[HISS] PdSeO3 in C2/m, sheet, 1 layer: computed smallest direct gap = 2.987 eV, hole effective mass (harmonic mean over directions) = 1.138 m_0
[HSE] B4NP2As(010) slab in Cm, t_film = 7.6 Å: computed smallest direct gap = 1.873 eV
[HISS+SOC] Cs2SnCl3Br in I4mm: computed smallest direct gap = 2.195 eV
[HISS] NbCoGe in F-43m, (110) surface, 18.0 Å film: computed smallest direct gap = 0.553 eV
[HSE] InAl2N3(010) slab in Cc, t_film = 14.6 Å: computed smallest direct gap = 2.768 eV
[mTASK] InAl3PAs3 in R3m: computed smallest direct gap = 3.094 eV
[HSE] SrCa2N2(11-20) slab in P-3m1, t_film = 11.8 Å: computed smallest direct gap = 1.383 eV
[HISS+SOC] Cd4ZnS4Te(11-20) slab in R3m, t_film = 8.3 Å: computed smallest direct gap = 2.478 eV